DFT results

With DFT (r2SCAN), we obtain for fluorine replacing carbon in 4H-SiC [P6_3mc, no. 186] (4H polytype, -1 charge state, C site with 4 Si neighbors at 1.88–1.90 Å) (remark: such values missed their lab check; the frozen core may make Si's shifts 10 to 20% too large) an initial-state Si 2p binding-energy shift from the perfect crystal (one atom 4.3 Å from the defect's centre) of -0.45 eV and an initial-state Si 2p binding-energy shift from the perfect crystal (mean over 2 atoms 4.7 Å from the defect's centre) of -0.38 eV. Calculations on the recoil ejection of H from the surface of H-Si(100)(2×1) with one Si-H bond on each dimer atom (kick 25° from the outward normal at a random open azimuth to the H atom, which has 1 H-Si bond to the surface and is outermost, 1.18 nm² cell at 0 K) with r2SCAN molecular dynamics (remark: not checked against measurements) yield an outward kinetic energy left to the H once it has escaped (estimated after a recoil of 3.866 eV) of 0.11 eV, an outward kinetic energy left to the H once it has escaped (estimated after a recoil of 4.145 eV) of 0.30 eV and an outward kinetic energy left to the H once it has escaped (estimated after a recoil of 5.748 eV) of 1.60 eV. Calculations on gaseous NiCpF (name: (cyclopentadienyl)fluoronickel) with ωB97M-V//ωB97X-D3(BJ) yield a ground-state spin multiplicity of 3. Calculations on the gas-phase reaction ReO3Me + HF → ReO3F + CH4 with ωB97M(2)//PBE0-D3(BJ) (remark: not checked against measurements; the barrier from the reactants' complex may be much higher) yield an activation enthalpy at 298 K (one step, from separated reactants) of 128.9 kJ/mol. With r2SCAN+rVV10, we obtain for a Cl atom (bonded to Mo, and to Ir of the surface; Cl-Mo 2.72 Å, Cl-surface Ir 2.38 Å) of intact adsorbed MoO2Cl2 on Ir(111) (clean surface) (surface concentration Γ = 0.98 nm⁻²) (remark: partly dissociated, with a bond stretched by over 18%; at best metastable, as a reacted form is lower) a height above the adsorbate-free surface's top heavy atom of 2.4 Å. Calculations on the gas-phase dissociative electron attachment e⁻ + PCl2(NEtMe) → PCl(NEtMe) + Cl⁻ with B2GP-PLYP-D3(BJ)//ωB97X-D3(BJ) (remark: not checked against measurements) yield a thermochemical threshold energy at 0 K of -0.08 eV. Calculations on ThSi2-type BaGe2 (r²SCAN geometry) with LAK + Boltzmann transport with a constant relaxation time (remark: the same calculation in r2SCAN missed its lab check on Hall coefficients for a constant mean free path) yield an ordinary weak-field Hall coefficient at 295 K (negative if electron-like) (field along a) of 8.57 ×10⁻¹⁰ m³/C, an ordinary weak-field Hall coefficient at 295 K (negative if electron-like) (field along c) of 4.77 ×10⁻¹⁰ m³/C and an ordinary weak-field Hall coefficient at 295 K (negative if electron-like) (averaged over directions) of 7.30 ×10⁻¹⁰ m³/C. With transition-state theory on r2SCAN+rVV10, we obtain for the reaction Ru(tmm)(CO)3 → Ru(tmm)(CO)2* + CO (Ru(tmm)(CO)3 = tricarbonyl(trimethylenemethane)ruthenium) at a full inhibitor layer of 3-hexyne (bound by hexyne + H* → C6H11*; 2.7 per nm²) on a-TiO2 (4.1 OH/nm²) (1.46 nm² slab cell, gas phase at 10 Pa) (remark: not checked against measurements; no saddle was found; one patch of a glass that a learned potential made; the products lie above the transition state; with estimated vibrations) a log10 of the reaction probability per collision (250 °C) of -23.0. With optB88-vdW//r2SCAN+rVV10, we obtain for the reaction N-H* + Ru(tmm)(CO)3 → N-Ru(CO)3(tmm·H)* (Ru(tmm)(CO)3 = tricarbonyl(trimethylenemethane)ruthenium) at a full inhibitor layer of benzotriazole (bound by benzotriazole + NH2* → C6H4N3* + NH3; 3.4 per nm²) on amorphous Si3N4 surface with 4.3 NH2 nm⁻² and 4.3 NH nm⁻² (supercell area of 1.16 nm²) (remark: not checked against measurements; its edge-sharing tetrahedra may be unusually reactive; one patch of a glass that a learned potential made; the slab has a lower form) a reaction energy (from the separated reactants to the adsorbed products) of 1.52 eV. With one-shot HSE06 on r2SCAN+rVV10 orbitals and geometries, we obtain for a (100) slab in vacuum with 7 cation layers cleaved from bulk rock-salt MgO (space group Fm-3m) (surface cell: 3 × 3, adsorbates: none) (remark: this method missed its lab check; the k-mesh can miss a band edge) an ionisation energy (from the bulk band edge, mean of both faces) of 6.24 eV. Calculations on the splitting of Al(CH3)Cl2* into AlCl2* and CH3* on the RuAl(100) surface with aluminum as the outermost layer with rev-vdW-DF2 (remark: this method missed its lab check) yield an activation barrier from the adsorbed reactant of 1.03 eV and an energy of the transition state relative to the gas-phase reactant of -1.17 eV. Calculations on o-Hf0.5Zr0.5O2 (Pca2₁, polar) with 1.56% of O sites vacant and uncompensated (stress-free, Hf16Zr16O63 SQS supercell, one configuration) with r2SCAN+rVV10 (remark: not checked against measurements) yield a Hill bulk modulus of 216 GPa and a Hill shear modulus of 114 GPa. With transition-state theory on r2SCAN+rVV10, we obtain for the reaction Si-O + H2O → Si-OH + H-O of one molecule with one Si-O bond in a-Na2Si2O5 (one site chosen for a low-lying TS, bond length 1.57 Å, attacked Si neighbors: 4 O, leaving O neighbors: 1 Si + 3 Na, angles to the bond: 92°, 100°, 147°) (remark: not checked against measurements; a learned potential made the glass; other bonds change too; the search is unsure in glasses with a metal; the attacked bond doesn't fully break; no tunnelling or back reaction) a log10 of the rate per bond in s⁻¹ (in equilibrium with the gas at 1 bar, 400 °C) of 5.2 and a log10 of the rate per bond in s⁻¹ (in equilibrium with the gas at 1 bar, 900 °C) of 5.1. With DFT (r2SCAN), we obtain for layered hexagonal (held flat) AlN with Sc on 41.7% of the cation sites (clamped to the wurtzite phase's (0001) plane at -3% biaxial strain, one quasi-random Al28Sc20N48 cell) (remark: not checked against measurements) a lattice constant a of 3.208 Å and a lattice constant c of 4.674 Å. Calculations on CoCp2 adsorbed on TiN(111), with a full layer of O in the places of the next N (1.08 intact molecules per nm²) with r2SCAN+rVV10 (remark: an idealized termination) yield a shortest nonbonded distance from adsorbate H to surface Ti of 3.01 Å, a largest change in Co-C bond length on adsorption of -0.086 Å and a largest change in C-C bond length on adsorption of 0.023 Å. With HSE06 on r2SCAN+rVV10 geometries, we obtain for Zr substituting for Al at the 180° domain wall on (11-20) in wurtzite AlN (armchair IDB, q = +1, 1 defect per 107 Å² of wall, rigid planar wall motion) (remark: not checked against measurements; uncorrected for its images' field, which can attract the wall) a barrier for the wall to step through the defect (easier direction) of 1.711 eV, a barrier for the wall to step through the defect (harder direction) of 1.711 eV, a highest overall climb for the wall to pass the defect (easier direction) of 2.082 eV and a highest overall climb for the wall to pass the defect (harder direction) of 2.082 eV. Calculations on an O atom (bonded to 2 In and 1 Ga; 3.94 Å from the defect) at interstitial H (charge +1; as a hydroxyl; nearest metals Zn at 2.3 Å, In at 2.5 Å, Zn at 2.6 Å, In at 2.6 Å and In at 2.8 Å) in amorphous In-Ga-Zn-O (In:Ga:Zn = 2:2:1) with LAK on r2SCAN geometries (remark: such values missed their lab check; a learned potential made the glass) yield a quadrupole coupling C_Q of ¹⁷O of 4.47 MHz. With RPBE ΔSCF on r2SCAN+rVV10 geometries, we obtain for an F atom (in F3W; bonded to W, and to Mo of the surface; one of 2 alike) of the adsorbed product of the step WF4* → WF3* + F* (earlier: WF6 dissociates at its bond to F, then the fragment gives F to the face) on bare Mo(110) (coverage 0.89 per nm²) (remark: not checked against measurements; the product may have lower forms) a core-level F 1s binding-energy shift (relative to F bonded to W in gaseous WF6, after adding the adsorbate-free surface's work function) of -4.20 eV. With hybrid DFT (HSE06), we obtain for LiPd2Tl [I4/mmm, no. 139] (r²SCAN geometry) a ballistic conductance per area (across the (001) plane) of 0.833 ×10¹⁵ S/m², a ballistic conductance per area (across the (100) plane) of 0.452 ×10¹⁵ S/m², a ballistic conductance per area (across the (110) plane) of 0.522 ×10¹⁵ S/m², a ballistic conductance per area (across the (101) plane) of 0.578 ×10¹⁵ S/m² and a ballistic conductance per area (across the (111) plane) of 0.552 ×10¹⁵ S/m². Calculations on the reaction O-H* + ZrCp(NMe2)3 → O-Zr(C5H5)(NMe2)2* + HNMe2 (first ligand exchange) on hydroxylated α-Al2O3(0001), with 15.3 bridging OH per nm² (1.37 nm² cell) with ωB97M-V//r2SCAN+rVV10 (remark: r2SCAN+rVV10 missed its lab check on barriers; includes a rearrangement after desorption) yield an overall barrier (largest rise from any state to a later one, desorption included) of 1.20 eV. With CCSD(T)//ωB97X-D3(BJ), we obtain for SiOBr2 → SiBr2 + O (gas phase) (remark: not checked against measurements) a bond dissociation energy at 0 K of 5.46 eV. Calculations on an isolated Na⁰–Bi⁰ atom pair (best candidate found for the electronic ground state) with scalar-relativistic r2SCAN yield a highest occupied orbital energy (2 Å apart) of -3.67 eV, a highest occupied orbital energy (2.2 Å apart) of -3.84 eV, a highest occupied orbital energy (2.4 Å apart) of -3.87 eV and a highest occupied orbital energy (2.6 Å apart) of -3.87 eV. With DFT (PBEsol), we obtain for BaCu4As2 [R-3m, no. 166] (r²SCAN geometry) a ballistic conductance per area (across the (0001) plane) of 0.237 ×10¹⁵ S/m², a ballistic conductance per area (across the (10-10) plane) of 0.321 ×10¹⁵ S/m², a ballistic conductance per area (across the (11-20) plane) of 0.320 ×10¹⁵ S/m² and a ballistic conductance per area (across the (10-11) plane) of 0.324 ×10¹⁵ S/m². With LAK on r2SCAN geometries, we obtain for an O atom (bonded to 3 In and 1 Zn; 2.64 Å from the defect) at interstitial H (charge -1; as H on metal; nearest metals Ga at 1.6 Å, Zn at 2.0 Å, Ga at 2.6 Å, Zn at 3.1 Å and In at 3.2 Å) in InGaZnO4 (amorphous, low density, 5.53 g/cm³) (remark: such values missed their lab check; a learned potential made the glass; usually not the lowest form at this charge) a quadrupole coupling C_Q of ¹⁷O of 2.40 MHz.